Relaxed structures from a DFT study of interstitial O at the As core of the Frank partial of vacancy type in GaAs (F-43m)

They can include metastable forms and reference structures, such as a clean host or a free molecule. Learned potentials proposed many of the starting structures, and made any amorphous part.

The defect in the dipole's cell (As308Ga308O, charge +2), relaxed in r2SCAN:
617
Lattice="21.3215 -21.2769 -1.8854 20.0624 21.2769 1.9412 0 0 16.0337" pbc="T T T"
Ga 26.282 -11.03 0.031
As 26.285 -8.574 0.034
Ga 28.531 -7.609 0.007
As 33.068 -7.437 0.035
Ga 7.859 -6.657 0.041
As 28.502 -5.201 0.023
Ga 24.003 -4.542 0.043
As 7.913 -4.195 0.028
Ga 30.55 -3.881 0.033
Ga 10.297 -3.712 -0.05
As 35.281 -3.73 0.049
Ga 3.355 -2.965 0.027
As 24.101 -2.108 0.041
Ga 29.535 -1.693 0.04
Ga 26.363 -1.219 0.025
As 3.497 -0.476 0.04
As 37.714 -0.355 0.048
As 19.11 -18.345 0.091
Ga 21.496 -17.582 0.093
As 21.585 -15.119 0.072
Ga 23.94 -14.338 0.061
Ga 16.951 -14.108 0.077
As 23.968 -11.875 0.051
As 17.002 -11.642 0.07
Ga 19.349 -10.955 0.066
Ga 12.437 -10.418 0.077
As 19.377 -8.504 0.065
As 12.447 -7.965 0.087
Ga 21.699 -7.758 0.054
Ga 14.817 -7.399 0.06
Ga 35.277 -6.253 0.052
As 21.703 -5.312 0.057
As 14.845 -4.966 0.061
Ga 17.193 -4.331 0.07
Ga 37.643 -2.85 0.054
As 17.242 -1.912 0.094
Ga 19.559 -1.173 0.072
Ga 12.695 -0.603 0.095
Ga 14.948 2.113 0.222
As 12.588 1.738 0.832
Ga 9.469 7.616 1.816
As 14.103 7.671 1.928
As 9.525 10.067 1.883
Ga 11.686 11.351 1.917
Ga 27.448 -14.258 2.049
As 27.467 -11.763 2.049
Ga 29.68 -10.603 2.025
As 29.753 -8.142 2.036
Ga 25.144 -7.765 2.041
Ga 31.888 -6.777 2.045
As 25.142 -5.314 2.045
Ga 27.4 -4.385 2.026
As 31.883 -4.26 2.04
As 4.497 -3.853 2.03
Ga 6.884 -3.203 2.042
Ga 34.06 -2.929 2.047
As 27.724 -1.954 2.031
Ga 22.994 -1.245 2.049
As 7.151 -0.703 2.042
As 34.072 -0.305 2.04
Ga 4.81 0.304 2.022
Ga 31.882 0.989 2.031
As 22.987 1.182 2.046
Ga 25.295 1.954 2.029
As 4.966 2.814 2.015
As 32.161 3.472 2.02
Ga 34.548 4.025 2.023
As 25.303 4.362 2.02
As 18.538 4.523 2.048
Ga 27.652 4.924 2.017
Ga 20.826 5.304 2.027
As 7.35 6.242 1.951
As 34.655 6.511 2.012
As 27.725 7.358 2.002
As 20.845 7.741 1.993
Ga 30.109 7.856 2.005
Ga 23.159 8.478 1.994
Ga 16.346 8.594 1.966
As 30.125 10.313 1.997
As 23.184 10.919 1.98
As 16.311 11.034 1.95
Ga 25.524 11.595 1.985
Ga 18.616 11.87 1.964
As 25.556 14.038 1.974
As 18.638 14.325 1.954
Ga 20.977 15.103 1.964
As 21.045 17.562 1.956
As 22.679 -18.409 2.104
Ga 17.943 -17.495 2.094
As 25.118 -15.146 2.068
As 18.066 -15.017 2.081
Ga 20.427 -14.283 2.078
As 20.479 -11.819 2.069
As 13.548 -11.346 2.071
Ga 22.814 -11.048 2.057
Ga 15.904 -10.725 2.074
As 22.837 -8.59 2.056
As 15.921 -8.273 2.075
As 8.959 -7.578 2.053
Ga 18.271 -7.627 2.069
Ga 11.314 -6.984 2.066
As 18.29 -5.19 2.075
As 11.333 -4.508 2.071
Ga 20.606 -4.455 2.062
Ga 13.738 -4.119 2.067
As 20.686 -2.019 2.066
As 13.702 -1.723 2.079
Ga 16.079 -1.075 2.086
Ga 38.955 0.453 2.051
As 16.255 1.317 2.098
Ga 18.521 2.093 2.066
Ga 7.341 3.675 2.111
Ga 14.004 5.275 2.137
As 11.582 4.785 2.53
As 12.742 1.503 3.365
As 10.863 6.907 3.668
Ga 12.909 8.297 3.911
As 12.896 10.729 3.926
As 15.15 14.257 3.944
As 17.504 17.6 3.947
As 19.971 20.875 3.947
As 12.451 -7.951 4.046
Ga 28.504 -7.573 4.03
As 33.074 -7.458 4.044
As 28.487 -5.176 4.04
Ga 24.006 -4.542 4.05
Ga 30.549 -3.879 4.041
As 35.281 -3.733 4.049
Ga 3.353 -2.965 4.025
Ga 29.534 -1.691 4.024
Ga 26.364 -1.222 4.047
As 3.5 -0.48 4.001
Ga 1.163 0.394 3.996
As 30.539 0.498 4.039
Ga 35.365 0.514 4.037
As 26.401 1.157 4.042
Ga 15.031 2.116 4.029
As 35.622 3.044 4.032
Ga 3.745 3.649 3.999
As 28.74 4.118 4.04
As 21.915 4.453 4.039
Ga 31.131 4.472 4.036
Ga 24.223 5.193 4.04
As 31.213 6.932 4.015
Ga 33.582 7.47 4.019
As 24.272 7.622 3.999
As 17.442 7.782 3.99
Ga 26.614 8.273 3.984
Ga 19.737 8.588 3.999
As 26.641 10.706 3.984
As 19.748 11.034 3.975
Ga 29.019 11.242 3.998
Ga 15.137 11.782 3.953
Ga 22.073 11.794 3.981
As 22.115 14.247 3.971
Ga 24.467 14.956 3.98
Ga 17.469 15.132 3.956
Ga 19.874 18.399 3.955
As 19.11 -18.347 4.102
Ga 21.496 -17.586 4.108
As 21.582 -15.123 4.086
Ga 23.937 -14.344 4.075
Ga 16.949 -14.114 4.082
As 23.959 -11.878 4.065
As 17.002 -11.647 4.075
Ga 19.349 -10.956 4.073
Ga 26.267 -11.029 4.051
Ga 12.443 -10.404 4.06
As 26.274 -8.571 4.051
As 19.378 -8.505 4.071
Ga 21.701 -7.759 4.06
Ga 14.817 -7.376 4.085
Ga 7.86 -6.65 4.06
Ga 35.278 -6.258 4.058
As 21.706 -5.313 4.064
As 14.837 -4.938 4.096
Ga 17.19 -4.327 4.081
As 7.902 -4.183 4.067
Ga 37.641 -2.85 4.062
As 24.101 -2.109 4.054
As 17.243 -1.907 4.073
Ga 19.558 -1.166 4.061
Ga 12.705 -0.775 4.136
As 37.713 -0.355 4.053
Ga 8.248 0.095 4.142
As 19.559 1.264 4.097
Ga 21.859 2.019 4.052
As 8.563 2.605 4.053
As 15.176 4.511 4.096
Ga 17.437 5.35 4.052
Ga 10.267 -3.652 4.169
Ga 11.038 3.107 4.23
As 10.353 -1.232 4.81
Ga 28.618 1.827 4.798
Ga 9.561 7.332 5.79
As 9.599 9.883 5.833
As 7.351 6.152 5.898
As 13.999 7.533 5.944
Ga 11.685 11.318 5.928
Ga 27.496 -14.31 6.046
As 27.487 -11.799 6.036
Ga 29.713 -10.662 5.955
As 29.769 -8.182 6.003
Ga 31.886 -6.78 6.04
Ga 27.396 -4.372 6.046
As 31.884 -4.259 6.045
As 4.469 -3.853 6.039
As 27.741 -1.947 6.046
As 34.131 -0.336 6.048
Ga 4.666 0.335 6.029
Ga 31.94 0.869 6.041
Ga 25.224 1.915 6.036
As 4.954 2.818 5.999
As 32.158 3.409 6.029
Ga 7.376 3.597 6.021
Ga 34.533 4.015 6.034
As 25.344 4.344 6.027
Ga 27.676 5.06 6.022
Ga 20.811 5.294 6.044
As 34.653 6.503 6.025
As 27.713 7.458 6.009
As 20.858 7.735 5.999
Ga 30.113 7.876 6.013
Ga 16.255 8.522 5.984
Ga 23.17 8.482 6.001
As 30.133 10.33 6.006
As 23.188 10.921 5.987
As 16.285 10.984 5.963
Ga 25.533 11.582 5.994
Ga 18.594 11.846 5.975
As 25.561 14.032 5.987
As 18.627 14.307 5.963
Ga 20.969 15.095 5.97
As 21.042 17.557 5.961
As 22.695 -18.408 6.114
Ga 17.938 -17.495 6.101
As 25.14 -15.149 6.075
As 18.061 -15.015 6.089
Ga 20.421 -14.281 6.085
As 20.475 -11.818 6.078
As 13.539 -11.326 6.077
Ga 22.807 -11.045 6.066
Ga 15.903 -10.738 6.079
As 22.834 -8.587 6.065
As 15.923 -8.291 6.077
Ga 25.137 -7.754 6.05
As 8.975 -7.582 6.061
Ga 18.27 -7.633 6.077
Ga 11.361 -7.099 6.074
As 25.14 -5.305 6.056
As 18.288 -5.197 6.081
As 11.411 -4.671 6.077
Ga 20.603 -4.461 6.068
Ga 13.745 -4.008 6.1
Ga 6.835 -3.172 6.062
Ga 34.075 -2.945 6.053
As 20.659 -2.027 6.072
As 13.853 -1.563 6.144
Ga 22.972 -1.256 6.057
Ga 16.203 -1.029 6.093
As 6.925 -0.64 6.083
Ga 38.963 0.45 6.059
As 22.944 1.17 6.053
As 16.048 1.374 6.138
Ga 18.383 2.11 6.084
As 18.51 4.536 6.076
Ga 13.896 5.081 6.078
As 12.106 3.436 6.377
As 10.381 -1.193 7.341
Ga 28.618 1.828 7.271
As 10.709 6.867 7.847
Ga 12.831 8.208 7.94
As 12.876 10.672 7.936
Ga 26.278 -11.027 8.034
As 26.282 -8.571 8.045
Ga 28.528 -7.606 8.017
As 33.069 -7.446 8.05
As 28.5 -5.199 8.037
As 7.915 -4.177 8.046
Ga 30.549 -3.881 8.048
Ga 10.278 -3.624 7.978
Ga 3.355 -2.958 8.045
Ga 26.363 -1.217 8.042
Ga 8.332 0.202 7.965
Ga 1.164 0.396 8.035
As 30.537 0.498 8.04
As 26.402 1.161 8.033
As 8.588 2.821 8.05
As 35.621 3.04 8.038
Ga 3.772 3.651 8.005
As 28.739 4.124 8.009
As 21.924 4.451 8.043
Ga 31.132 4.473 8.017
Ga 24.229 5.193 8.014
As 31.214 6.933 8.016
Ga 33.578 7.484 8.023
As 24.271 7.622 8.011
As 17.449 7.782 7.985
Ga 26.613 8.271 8.03
Ga 19.743 8.586 7.992
As 26.64 10.704 8.009
As 19.75 11.032 7.98
Ga 29.015 11.24 8.009
Ga 15.114 11.763 7.958
Ga 22.074 11.794 7.988
As 15.143 14.247 7.952
As 22.111 14.246 7.978
Ga 24.46 14.956 7.984
Ga 17.465 15.129 7.963
As 17.505 17.599 7.954
Ga 19.88 18.401 7.963
As 19.996 20.878 7.956
As 19.108 -18.346 8.106
Ga 21.493 -17.583 8.107
As 21.583 -15.12 8.087
Ga 23.938 -14.339 8.073
Ga 16.951 -14.109 8.093
As 23.966 -11.875 8.065
As 17.003 -11.643 8.086
Ga 19.349 -10.955 8.082
Ga 12.436 -10.414 8.091
As 19.377 -8.504 8.081
As 12.448 -7.958 8.1
Ga 21.699 -7.757 8.07
Ga 14.819 -7.395 8.075
Ga 7.866 -6.645 8.058
Ga 35.276 -6.257 8.067
As 21.704 -5.312 8.073
As 14.846 -4.962 8.077
Ga 24.002 -4.54 8.06
Ga 17.193 -4.329 8.086
As 35.281 -3.732 8.066
Ga 37.641 -2.851 8.07
As 24.1 -2.107 8.058
As 17.243 -1.91 8.11
Ga 29.535 -1.692 8.055
Ga 19.559 -1.172 8.088
Ga 12.698 -0.593 8.116
As 3.5 -0.474 8.059
As 37.713 -0.357 8.065
Ga 35.366 0.512 8.06
As 19.565 1.259 8.057
Ga 21.863 2.018 8.057
As 15.108 4.527 8.124
Ga 17.386 5.352 8.083
Ga 14.947 2.121 8.241
Ga 10.732 4.355 8.161
As 12.593 1.737 8.903
Ga 9.473 7.575 9.804
As 14.095 7.663 9.944
As 9.533 10.036 9.89
Ga 11.684 11.339 9.93
Ga 27.443 -14.25 10.025
As 27.464 -11.757 10.045
Ga 29.679 -10.601 10.019
As 29.753 -8.141 10.042
Ga 27.399 -4.384 10.041
As 4.507 -3.838 10.047
Ga 6.896 -3.173 10.049
As 27.724 -1.954 10.047
As 7.181 -0.657 10.046
Ga 4.818 0.313 10.039
Ga 31.882 0.988 10.047
Ga 25.296 1.955 10.046
As 4.971 2.816 10.027
As 32.161 3.472 10.037
Ga 7.378 3.602 10.042
Ga 34.548 4.023 10.04
As 25.304 4.362 10.038
Ga 27.652 4.924 10.033
Ga 20.825 5.305 10.043
As 7.362 6.189 9.956
As 34.656 6.509 10.028
As 27.727 7.359 10.018
As 20.847 7.743 10.01
Ga 30.11 7.856 10.022
Ga 23.161 8.482 10.01
Ga 16.341 8.589 9.982
As 30.127 10.313 10.013
As 23.188 10.924 9.996
As 16.309 11.03 9.967
Ga 25.528 11.603 10.002
Ga 18.615 11.869 9.98
As 25.563 14.049 9.992
As 18.638 14.324 9.971
Ga 20.978 15.105 9.98
As 21.046 17.564 9.973
As 22.677 -18.408 10.116
Ga 17.943 -17.495 10.11
As 25.117 -15.145 10.079
As 18.066 -15.017 10.097
Ga 20.427 -14.283 10.094
As 20.479 -11.819 10.085
As 13.55 -11.35 10.082
Ga 22.814 -11.048 10.072
Ga 15.905 -10.726 10.089
As 22.837 -8.59 10.071
As 15.923 -8.274 10.089
Ga 25.144 -7.765 10.054
As 8.961 -7.578 10.066
Ga 18.272 -7.628 10.085
Ga 11.313 -6.976 10.073
Ga 31.887 -6.777 10.055
As 25.142 -5.314 10.06
As 18.292 -5.191 10.091
As 11.329 -4.494 10.075
Ga 20.608 -4.455 10.079
As 31.883 -4.259 10.053
Ga 13.737 -4.119 10.083
Ga 34.06 -2.928 10.062
As 20.687 -2.019 10.082
As 13.704 -1.723 10.094
Ga 22.995 -1.245 10.066
Ga 16.081 -1.075 10.103
As 34.071 -0.306 10.057
Ga 38.954 0.452 10.067
As 22.988 1.181 10.063
As 16.252 1.319 10.116
Ga 18.52 2.095 10.082
As 18.536 4.524 10.064
Ga 13.99 5.268 10.151
As 11.567 4.746 10.562
As 12.738 1.496 11.425
As 10.855 6.894 11.681
Ga 12.903 8.289 11.928
As 12.894 10.723 11.942
As 12.454 -7.963 12.047
Ga 28.506 -7.574 12.041
Ga 3.353 -2.965 12.043
Ga 29.533 -1.692 12.039
As 3.501 -0.479 12.015
Ga 1.163 0.395 12.01
As 35.622 3.043 12.049
Ga 3.743 3.65 12.005
As 31.214 6.93 12.032
Ga 33.583 7.467 12.033
As 24.273 7.622 12.015
As 17.441 7.782 12.005
Ga 26.615 8.273 12
Ga 19.738 8.589 12.014
As 26.642 10.707 11.999
As 19.75 11.036 11.991
Ga 29.02 11.241 12.013
Ga 15.135 11.779 11.969
Ga 22.076 11.798 11.997
As 15.149 14.255 11.96
As 22.12 14.253 11.987
Ga 24.474 14.966 11.997
Ga 17.468 15.131 11.971
As 17.504 17.599 11.964
Ga 19.873 18.399 11.972
As 19.971 20.875 11.964
As 19.111 -18.346 12.119
Ga 21.498 -17.586 12.124
As 21.583 -15.122 12.102
Ga 23.937 -14.342 12.088
Ga 16.95 -14.114 12.099
As 23.96 -11.877 12.08
As 17.003 -11.648 12.092
Ga 19.35 -10.956 12.09
Ga 26.269 -11.029 12.057
Ga 12.445 -10.413 12.069
As 26.276 -8.571 12.063
As 19.379 -8.505 12.088
Ga 21.702 -7.759 12.077
Ga 14.818 -7.381 12.099
As 33.073 -7.45 12.058
Ga 7.859 -6.657 12.07
Ga 35.278 -6.255 12.072
As 21.707 -5.314 12.081
As 28.487 -5.177 12.054
As 14.839 -4.943 12.108
Ga 24.008 -4.544 12.067
Ga 17.191 -4.329 12.096
As 7.902 -4.191 12.069
Ga 30.549 -3.88 12.056
As 35.281 -3.731 12.065
Ga 37.642 -2.849 12.078
As 24.102 -2.111 12.072
As 17.244 -1.909 12.088
Ga 19.559 -1.167 12.077
Ga 26.365 -1.224 12.065
As 37.713 -0.354 12.07
As 30.54 0.497 12.056
Ga 35.365 0.514 12.053
As 26.402 1.155 12.059
As 19.56 1.263 12.112
Ga 21.86 2.019 12.067
Ga 15.037 2.115 12.053
As 8.56 2.603 12.076
As 28.74 4.116 12.057
As 15.168 4.511 12.112
As 21.914 4.453 12.054
Ga 31.131 4.471 12.053
Ga 24.223 5.193 12.056
Ga 17.431 5.349 12.067
Ga 10.272 -3.674 12.181
Ga 12.707 -0.798 12.157
Ga 8.254 0.09 12.183
Ga 11.032 3.104 12.3
As 10.361 -1.269 12.835
Ga 28.619 1.826 12.815
Ga 9.551 7.371 13.784
As 9.59 9.912 13.84
As 7.328 6.22 13.894
Ga 11.684 11.329 13.939
Ga 29.712 -10.649 13.972
As 29.768 -8.172 14.02
Ga 4.666 0.326 14.044
As 4.945 2.818 14.01
As 32.159 3.408 14.046
Ga 7.327 3.691 13.952
As 25.343 4.343 14.043
Ga 27.676 5.058 14.038
As 34.653 6.503 14.042
As 14.003 7.536 13.961
As 27.712 7.456 14.025
As 20.857 7.734 14.015
Ga 30.113 7.874 14.029
Ga 16.258 8.523 13.999
Ga 23.169 8.48 14.017
As 30.133 10.328 14.021
As 23.187 10.92 14.004
As 16.286 10.986 13.979
Ga 25.531 11.579 14.009
Ga 18.594 11.847 13.991
As 25.559 14.029 14.003
As 18.628 14.308 13.979
Ga 20.969 15.096 13.986
As 21.043 17.557 13.977
As 22.697 -18.407 14.132
Ga 17.941 -17.494 14.119
As 25.137 -15.145 14.092
As 18.063 -15.014 14.107
Ga 20.423 -14.281 14.103
Ga 27.482 -14.281 14.064
As 20.477 -11.817 14.095
As 27.484 -11.781 14.053
As 13.538 -11.326 14.092
Ga 22.811 -11.046 14.084
Ga 15.903 -10.739 14.095
As 22.836 -8.587 14.083
As 15.923 -8.292 14.093
Ga 25.141 -7.76 14.068
As 8.972 -7.589 14.075
Ga 18.27 -7.634 14.093
Ga 11.367 -7.135 14.078
Ga 31.886 -6.775 14.057
As 25.142 -5.31 14.074
As 18.287 -5.198 14.097
As 11.422 -4.721 14.073
Ga 20.603 -4.462 14.085
Ga 27.398 -4.377 14.063
As 31.884 -4.255 14.061
Ga 13.746 -4.023 14.115
As 4.459 -3.871 14.054
Ga 6.825 -3.211 14.063
Ga 34.075 -2.944 14.07
As 20.659 -2.028 14.089
As 27.742 -1.95 14.063
Ga 22.972 -1.257 14.073
Ga 16.203 -1.035 14.109
As 6.903 -0.698 14.077
As 34.131 -0.335 14.066
Ga 38.963 0.451 14.075
Ga 31.94 0.868 14.058
As 22.944 1.169 14.069
Ga 25.224 1.914 14.053
Ga 18.386 2.108 14.099
Ga 34.533 4.015 14.051
As 18.507 4.535 14.091
Ga 13.901 5.084 14.103
Ga 20.808 5.293 14.059
As 13.857 -1.579 14.162
As 16.054 1.369 14.157
As 12.088 3.48 14.444
Ga 28.618 1.828 15.288
As 10.419 -1.328 15.356
As 10.704 6.997 15.86
Ga 8.352 -0.078 15.977
As 26.402 1.16 16.049
O 9.118 1.593 15.962
Ga 3.773 3.655 16.022
As 28.738 4.124 16.026
Ga 31.131 4.473 16.034
Ga 24.228 5.191 16.029
As 31.213 6.933 16.033
Ga 33.578 7.484 16.04
As 24.269 7.62 16.027
As 17.45 7.781 16.002
Ga 12.86 8.251 15.956
Ga 26.612 8.268 16.046
Ga 19.743 8.584 16.009
As 12.88 10.701 15.952
As 26.637 10.7 16.025
As 19.747 11.03 15.997
Ga 29.012 11.235 16.024
Ga 15.121 11.775 15.974
Ga 22.071 11.788 16.004
As 22.104 14.239 15.994
As 15.145 14.256 15.968
Ga 24.452 14.942 16.001
Ga 17.467 15.133 15.979
As 17.507 17.602 15.971
Ga 19.881 18.402 15.98
As 19.997 20.879 15.972
Ga 1.162 0.396 16.051
As 30.537 0.498 16.057
Ga 35.367 0.512 16.078
As 19.566 1.258 16.074
Ga 21.863 2.017 16.073
As 35.622 3.041 16.056
As 8.567 3.271 16.061
As 15.116 4.521 16.145
As 21.922 4.45 16.058
Ga 17.389 5.351 16.101
Ga 10.743 4.567 16.159
